First-principles data

Al2O3 on (001)-oriented Ge, Ge atom (bonded to 4 Ge at 2.44 to 2.47 Å; 7.6 Å into the Ge from the interface) in a stack by r2SCAN ΔSCF on HSE06 geometries (remark: atoms' shifts narrowly missed their lab check; one small model of the interface) => Ge 2p core-level shift with respect to the mean binding energy in the germanium interior 0.00 eV
corundum (alumina), complex of substitutional germanium on the aluminum site and an oxygen-site vacancy, charge -1, atom: Ge with 5 O at 2.10 to 2.51 Å, part of the defect by HSE06 ΔSCF on r2SCAN geometries (remark: such values missed their lab check) => Ge 2p BE shift referenced to the germanium-on-aluminum defect with charge +1 -3.56 eV